dried amorphous SiO2, with strained, exposed Si and 1.4 free OH per nm², C atom (bonded to 3 H and Si; one of 3 alike) of intact adsorbed SiHMe3, coverage 0.69 per nm² by PBEsol ΔSCF on r²SCAN+rVV10 geometries (remark: not checked against measurements; one small patch, and a learned potential made the glass; the surface is metastable, as it has a lower form; at best metastable, as a reacted form is lower) => core-level C 1s binding-energy shift (relative to C bonded to 3 H and Si in gaseous SiHMe3) 0.48 eV
Ru(0001)-(2×2) with 0.25 ML of O in hcp sites, C atom (in C4F5; bonded to 2 F and C, and to Ru of the surface) of reacted hexafluorobutadiene (split into F (on Ru) and C4F5 (on O and Ru)), coverage 0.99 per nm² by RPBE ΔSCF on r²SCAN+rVV10 geometries (remark: not checked against measurements; other products may be lower) => C 1s XPS chemical shift vs. C bonded to 2 F and C in C<sub>4</sub>F<sub>6</sub> vapor with the adsorbate-free substrate's work function added -3.63 eV